{"formula": "Zn2GaGeI3", "sg": "Pmm2, #25", "xc": "r2SCAN", "remark": "or more", "hole effective mass in the heaviest direction [m_0]": 50}
{"formula": "scandium tin sulfide ScSnS3", "sg": "P3112, #151", "xc": "r2SCAN", "hole effective mass in the heaviest direction [m_0]": 1.02, "splitting between the top two valence bands at the VBM [eV]": 0.82, "closest approach in energy of the top valence band to the next lower band around the VBM [eV]": 0.43, "abs(E_v↑ − E_v↓) [eV]": 0.00}